{"compound": "the reaction Rh(MeCp)(chd)* → Rh(cyclo[CH2CHCHCHCHCH])(MeCp)* + H* on Rh(211) precovered with 7.3 CO per nm²", "system": "1.78 nm² cell, chd: 1,3-cyclohexadiene", "method": "rev-vdW-DF2", "remark": "the barrier may be too low, as DFT didn't follow the whole path", "C-H bond length in the transition state (breaking bond) [Å]": 1.65, "abs(ν_imag) at the TS, rigid slab [cm-1]": 769, "q_Bader(ads) at the TS [e]": 0.73, "ΔZPE‡ (forward) [eV]": -0.18}
{"compound": "magnesium monoxide", "space_group": "No. 225", "system": "Li_{Mg}-Na_{Mg} complex, charge -1, spin 1/2, about Cs symmetry, nucleus: O with 4 Mg at 2.03 to 2.16 Å and 1 Na at 2.26 Å, with the most spin", "method": "r²SCAN on HSE06 geometries", "remark": "HSE06, which gave the structure, may spread the hole too far", "eQV_zz/h at the ¹⁷O nucleus [MHz]": -10.0, "Voronoi atomic spin population ρ [electrons]": 0.525}
{"compound": "Co diffusion along the (11-21)[1-100] symmetric tilt grain boundary in hcp Ru", "method": "PBEsol", "remark": "the same calculation in r2SCAN missed its lab check", "segregation energy relative to the most stable site in bulk Ru (negative = favourable) [eV]": -0.25}
{"compound": "polar o-phase (Pca21) ZrO2 (101) film with 8 layers of metal ions and vacuum on both sides", "system": "polarization along c, 1 F⁻ adsorbed on the positive surface and 1 O replaced by F on the negative surface per 37 Å² cell", "method": "r²SCAN+rVV10", "remark": "not checked against measurements; the bare film is only metastable", "surface charge-pair formation energy E_f with respect to the clean film (per pair, HF in, H2O out, favorable if negative) [eV]": -4.296, "IE shift vs. bare film (from bulk E_v, avg. of both faces) [eV]": 0.44}
{"compound": "amorphous indium-gallium oxide (1:5 In:Ga)", "system": "O atom (bonded to 1 In and 2 Ga; 2.43 Å from the defect) at interstitial H (charge -1; as a hydroxyl; nearest metals Ga at 2.3 Å, Ga at 2.5 Å, Ga at 2.6 Å, Ga at 2.7 Å and Ga at 2.9 Å)", "method": "r2SCAN", "remark": "not checked against measurements; a learned potential made the glass; metals trap two of the electrons, and in HSE06 such forms are almost never as stable as charge +1; includes a lasting rearrangement of the glass; without the cell's charged background, about 0.2 eV higher per unit of positive charge; with the core hole its sign may differ", "O 1s binding energy shift in the initial-state approximation, relative to the O mean in the pristine film [eV]": -0.54, "initial-state contribution to the O 1s binding energy shift, referenced to the same atom with no defect present [eV]": -0.15}
{"compound": "α-Ga2O3", "space_group": "R-3c", "system": "Zn on Ga's site, charge +1, 2 unpaired electrons, no free-carrier scattering, 1e20 defects/cm³", "method": "PBEsol (partly with r²SCAN force constants) + T-matrix and Boltzmann transport", "remark": "the same calculation in r2SCAN missed its lab check on dopants that give free carriers; the defect's scattering is probably a little low; leaves out scattering by the defect's spin or reorientation; the change in the bonds probably reaches beyond the atoms calculated; sensitive to a small gap between the defect's levels", "mode-averaged phonon-defect scattering rate at 1.5 THz with only the interatomic force constants (IFCs) perturbed [ns⁻¹]": 1.5, "mode-averaged phonon-defect scattering rate at 2 THz with only the interatomic force constants (IFCs) perturbed [ns⁻¹]": 4.8, "mode-averaged phonon-defect scattering rate at 3 THz with only the interatomic force constants (IFCs) perturbed [ns⁻¹]": 51, "mode-averaged phonon-defect scattering rate at 4 THz with only the interatomic force constants (IFCs) perturbed [ns⁻¹]": 60, "mode-averaged phonon-defect scattering rate at 6 THz with only the interatomic force constants (IFCs) perturbed [ns⁻¹]": 55, "mode-averaged phonon-defect scattering rate at 8 THz with only the interatomic force constants (IFCs) perturbed [ns⁻¹]": 120}
{"compound": "amorphous Al2O3 on amorphous InGa3Zn2O8", "system": "Al atom (bonded to 4 O at 1.76 to 2.02 Å and 1 S at 2.26 Å; bonded to the added S; 0.1 Å into the amorphous InGa3Zn2O8 from the interface) at an O vacancy with added S (charge 0; 0.6 Å into the amorphous Al2O3 from the interface) in a stack", "method": "HSE06", "remark": "one small model of the interface; includes a wider rearrangement of the stack", "IAO atomic charge of aluminum in the electronic ground state [e]": 1.14}
{"compound": "bixbyite indium sesquioxide", "space_group": "No. 206", "system": "Ir_{In} defect, charge +3, spin 3/2, on the In site with 6 O at a mean 2.18 Å, about S6 symmetry, nucleus: In with 6 O at 2.12 to 2.26 Å, 6.12 Å from the atom with the most spin, mean of 6 alike", "method": "PBEsol on HSE06 geometries", "¹¹⁵In nuclear quadrupole coupling constant [MHz]": 102, "Voronoi atomic spin population ρ [electrons]": 0.000}
{"compound": "Mo(CH2CHCHCH2)3* → Mo(CH2CHCHCH2)2(CH2CHCCH2)* + H* on Mo(110) precovered with 11.4 O/nm²", "system": "periodic surface cell of 1.75 square nanometres", "method": "optB88-vdW//rev-vdW-DF2", "remark": "the same calculation in rev-vdW-DF2 missed its lab check on clean surfaces' barriers; the layer has a lower arrangement that the search missed; the barrier may be far too high, as the path may not begin at the reactant's lowest pose; the layer rearranges into a higher form than its reference, and a lower one may exist; any barrier to entering the layer is left out", "transition-state energy referenced to the vapour-phase reactant [eV]": -0.67}
{"compound": "amorphous In-Ga-Zn oxide (In:Ga:Zn = 1:4:1)", "system": "O atom (bonded to 1 Ga and 2 Zn at 1.81 to 1.94 Å), defect-free, quenched sample 6", "method": "HSE06 on r²SCAN geometries", "remark": "such values missed their lab check; a learned potential made the glass", "¹⁷O quadrupole coupling constant (C_Q) [MHz]": 4.44}
{"compound": "zinc-blende CdTe", "space_group": "F-43m", "system": "S on Te's site, with the pure elements as reservoirs", "method": "rev-vdW-DF2 with HSE06 band edges", "remark": "not checked against measurements", "ΔH_f (E_F = E_VBM + E_g/2) [eV]": -0.42, "stable charge state q at midgap E_F [e]": 0.00}
{"compound": "monoclinic arsenic(III) selenide", "space_group": "No. 14", "system": "Er_{As} defect, 4e site, 3-fold Se coordination, ⟨d⟩ = 2.42 Å", "method": "r²SCAN+rVV10", "erbium Bader net charge at a total defect charge of +2 [e]": 1.88, "erbium Bader net charge at a total defect charge of 0 [e]": 1.86}
{"compound": "As-terminated In0.5Ga0.5As(001) capped with Al2O3", "system": "As atom (bonded to 1 Ga at 2.48 Å, 1 In at 2.69 Å and 1 Al at 2.73 Å; 2.3 Å from the defect's centre; 0.8 Å into the In0.5Ga0.5As from the interface) at an As dangling bond (backed by one Al, one Ga and one In) with added OH (charge -1; spin moment 1 μB; 0.1 Å into the In0.5Ga0.5As from the interface) in a stack", "method": "PBEsol ΔSCF on HSE06 geometries", "remark": "atoms' shifts narrowly missed their lab check; one small model of the interface; the alloy is an ordered stand-in; the mean of any spin-split line; the passivant doesn't stay bonded at the defect; the defect has rebonded away from its first site", "As 3d XPS chemical shift relative to the average binding energy inside defect-free In0.5Ga0.5As [eV]": -0.32}
{"compound": "bcc W Σ9 (114)[1-10] symmetrical tilt grain boundary containing Ru", "system": "dopant on W site, 4.69 dopant atoms/nm²", "method": "r2SCAN", "closest Ru-W approach [Å]": 2.51, "net atomic charge of the Ru solute from Bader analysis [e]": -0.99, "expansion normal to the boundary relative to the clean boundary [Å]": -0.17}
{"compound": "Si0.5Ge0.5(100)-(2×1), with one H on each dimer atom", "system": "band of the bend of GeH bonded to three Si (2 modes per cell) at the reacting site after the step Si-H* + MoO2Cl2 → Si-MoO2Cl* + HCl, 1.2 nm² cell", "method": "PBEsol", "remark": "not checked against measurements; one random arrangement of the alloy; the product may have lower forms", "IR intensity per cell with the field normal to the surface [km/mol]": 0.0}
{"compound": "amorphous In-Zn oxide (In:Zn = 5:1)", "system": "Zn atom (bonded to 4 O; 3.72 Å from the defect) at interstitial H (charge -1; as H on metal; nearest metals In at 1.9 Å, In at 1.9 Å, In at 3.2 Å, In at 3.2 Å and In at 3.5 Å)", "method": "r2SCAN", "remark": "not checked against measurements; a learned potential made the glass; usually not the lowest form at this charge; includes a lasting rearrangement of the glass; without the cell's charged background, about 0.2 eV higher per unit of positive charge; with the core hole its sign may differ", "Zn 1s binding energy shift in the initial-state approximation, relative to the Zn mean in the pristine film [eV]": 0.07, "initial-state contribution to the Zn 1s binding energy shift, referenced to the same atom with no defect present [eV]": -0.11}
{"compound": "GaN(0001) surface with 3/4 ML NH2 and 1/4 ML NH3 atop the surface Ga atoms", "system": "etch step *Ga + *NH2 + HBr(g) → *Ga-Br + NH3(g) (HBr turning NH2 into NH3), in-plane supercell area: 1.05 nm2", "method": "HSE06-D3(BJ)//r²SCAN+rVV10", "remark": "not checked against measurements; the polar slab has an unscreened field", "ΔE_rxn (separated reactants → separated products, most favourable site found) [eV]": -1.42, "energy of the adsorbed product state with respect to the separated reactants [eV]": -0.88}
{"compound": "aqueous HF-assisted peracetic acid oxidation of the Si-Si bond of SiH(OH)2-SiH3, a cluster model for silicon", "system": "microsolvated by 3 additional waters, 1 M etchant with its components preassociated, oxidation via a stepwise route", "method": "r²SCAN-D4/SMD//B3LYP-D4", "remark": "this method missed its lab check", "Gibbs free energy of association of the separated reactants into the reactant complex at 25 °C [kJ/mol]": 6.9, "Gibbs energy change from the separated reactants to the first intermediate (adduct) at 25 °C [kJ/mol]": 46.8, "second-intermediate free energy referenced to the free reactants (adduct, 25 °C) [kJ/mol]": 27.6, "Gibbs energy of the third transition state relative to the separated reactants (2 Si-O bonds form, Si-Si breaks and O-O breaks, 25 °C) [kJ/mol]": 26.0, "ΔG of the product complex vs. separated reactants (25 °C) [kJ/mol]": -525.9}
{"compound": "hafnium(IV) silicate", "space_group": "No. 141", "system": "La_{Hf}-P_{Si} complex, charge -2, atom: Si with 4 O at 1.67 to 1.71 Å and 1 P at 2.30 Å, 2.3 Å from the defect", "method": "r2SCAN", "Si Bader charge q (ground state) [e]": 3.13, "Δq_Bader(Si) relative to the pristine bulk [e]": -0.06}
{"compound": "dicopper oxide", "space_group": "No. 224", "system": "Re_{Cu} defect, best-case growth conditions for incorporation, μ_Re = -2.34 eV and μ_Cu = 0 eV with the elemental standard states as zero", "method": "r²SCAN with HSE06 band edges", "remark": "not checked against measurements", "defect formation energy at the valence band maximum (q = +1) [eV]": 4.26, "defect formation energy at the valence band maximum (q = 0) [eV]": 5.49, "defect formation energy at the valence band maximum (q = -1) [eV]": 7.16, "defect formation energy at the valence band maximum (q = -2) [eV]": 9.91, "ΔH_f (E_F = E_VBM + E_g/2) [eV]": 5.28}
{"compound": "amorphous indium-zinc oxide (1:2 In:Zn)", "system": "O atom (bonded to 1 In and 3 Zn; 3.03 Å from the defect) at two interstitial H from a split H2 (charge 0; as one H on metal and a hydroxyl; the metals nearest to either H are Zn at 1.6 Å, Zn at 2.4 Å, Zn at 2.4 Å, Zn at 2.5 Å and In at 2.6 Å)", "method": "r2SCAN", "remark": "not checked against measurements; a learned potential made the glass; with the core hole its sign may differ", "O 1s binding energy shift in the initial-state approximation, relative to the O mean in the pristine film [eV]": -0.17, "initial-state contribution to the O 1s binding energy shift, referenced to the same atom with no defect present [eV]": -0.04}
{"compound": "MFM capacitor at V = 0 (film: Pca21 Hf0.5Zr0.5O2 (001), both electrodes: TaN (111) with Ta termination)", "system": "8 cation planes thick, ordered alloy, rock-salt TaN strained to fit the film, abrupt single-domain model, polarization counted from cubic fluorite, with 1 O removed for each outermost cation at its top interface, polarized toward the top interface", "method": "RPBE on r²SCAN+rVV10 geometries", "remark": "not checked against measurements; an electrode reconstructed", "out-of-plane electric field in the film (negative when opposite to the polarization) [MV/cm]": -2.1}
{"compound": "hydroxylated monoclinic HfO2(-111), with 2.3 terminal OH and 2.3 bridging OH per nm²", "system": "band of the bend of OH bonded to two Hf (the highest in wavenumber of 4 such; one mode per cell) at the reacting site after the step O-H* + Si(nPr)Cl3 → O-Si(nPr)Cl2* + HCl, 1.3 nm² cell", "method": "PBEsol", "remark": "not checked against measurements; the product may have lower forms; rough, from few k-points", "per-cell infrared absorption intensity summed over x and y in the surface plane [km/mol]": 110}
{"compound": "ScAl", "space_group": "No. 221", "system": "helium trapped by the aluminum vacancy, He adjacent to 8 Sc and 6 Al", "method": "r2SCAN", "remark": "not checked against measurements", "interstitial He–vacancy binding energy without zero-point correction (positive = attractive) [eV]": 1.42, "vacancy trapping energy of interstitial helium with zero-point correction (positive when trapping is favorable) [eV]": 1.48}
{"compound": "niobium diboride", "space_group": "No. 191", "system": "Si diffusion via vacancies, on the Nb sublattice, in a pair with one Nb vacancy", "method": "r2SCAN", "remark": "a structure wasn't relaxed in its final electronic state", "net Bader charge of the Si atom in the transition state [e]": 1.03, "magnetic moment of Si at the transition state [μ_B]": 0, "relaxation volume at the saddle point [Å³]": 1.3, "closest Si-B contact in the saddle-point configuration [Å]": 2.12, "closest Si-Nb contact in the saddle-point configuration [Å]": 2.45}
{"compound": "interstitial Ge in Si-rich a-SiN:H (13 at.% H)", "system": "q = +1, E_F = E_g/2 above the VBM, average of the lowest-energy sites of all cells", "method": "PBEsol on r²SCAN geometries", "remark": "not checked against measurements; the glass is a bond-switching model; an electronic state is unsure", "E_sol (ref. bulk Ge) [eV]": 2.04, "solution energy relative to an isolated Ge atom [eV]": -2.11}
{"compound": "gas-phase abstraction Sc(acac)3 + CH3 → Sc(CH3C(O)CHC(CH2)O)(acac)2 + CH4", "system": "acac: acetylacetonate", "method": "PBE0-D3(BJ)//ωB97X-D3(BJ)", "remark": "the same calculation in ωB97M-V missed its lab check on activation energies", "H(TS) − H(separated reactants) at 298 K on the doublet (S = 1/2) surface [kJ/mol]": 20.1}
{"compound": "tetragonal (P42/nmc) phase of Hf0.25Zr0.75O2 doped with Sr on 3.12% of cation sites, with 1.56% of the O sites vacant for charge compensation", "system": "stress-free, Zr24Hf7SrO63 SQS supercell, one configuration", "method": "r2SCAN", "remark": "the same calculation in r2SCAN+rVV10 missed its lab check", "energy relative to the polar orthorhombic Pca2_1 phase [meV per formula unit]": 27.7}
{"compound": "C dangling bond (backed by three Si, a C adatom over a second-layer C) with added F near the interface of nitrided SiO2 on the polar faces of 4H-SiC", "system": "interface 1, 4H-SiC(0001) (Si face) against nitrided a-SiO2, site 0.4 Å into the SiO2", "method": "HISS", "remark": "one site in one model; shallow levels aren't counted; a lower structure may be missing", "equilibrium defect charge at E_F − E_V = 0, referenced to the 4H-SiC valence band [e]": 2, "stable charge state for E_F at the 4H-SiC conduction band minimum [e]": 0.00}
{"compound": "amorphous gallium-zinc oxide (2:1 Ga:Zn)", "system": "O atom (bonded to 2 Ga and 1 Zn at 1.84 to 1.97 Å) (the lower in coupling of 2 such), melt-quench model no. 6, without defects", "method": "r2SCAN", "remark": "such values missed their lab check; a learned potential made the glass", "¹⁷O quadrupole coupling constant (C_Q) [MHz]": 5.11, "EFG asymmetry parameter η": 0.34}
{"compound": "amorphous gallium-zinc oxide (1:5 Ga:Zn)", "system": "Zn atom (bonded to 4 O; 2.45 Å from the defect) at interstitial H (charge -1; as a hydroxyl; nearest metals Zn at 2.3 Å, Zn at 2.3 Å, Zn at 2.4 Å, Zn at 2.4 Å and Zn at 2.5 Å)", "method": "r2SCAN", "remark": "not checked against measurements; a learned potential made the glass; it may ionize in a larger cell; metals trap two of the electrons, and in HSE06 such forms are almost never as stable as charge +1; includes a lasting rearrangement of the glass; without the cell's charged background, about 0.2 eV higher per unit of positive charge; with the core hole its sign may differ", "Zn 1s binding energy shift in the initial-state approximation, relative to the Zn mean in the pristine film [eV]": 0.05, "initial-state contribution to the Zn 1s binding energy shift, referenced to the same atom with no defect present [eV]": 0.14}
{"compound": "wz-GaN:Mg,Mo with 12.5% Mg and 4.17% Mo as percentages of all cation sites", "system": "zero stress, one Ga40Mg6Mo2N48 SQS supercell, coherent switching path through the planar layered-hexagonal structure", "method": "HSE06 on r²SCAN+rVV10 geometries", "remark": "not checked against measurements", "polarization switching barrier [meV per formula unit]": 336.5}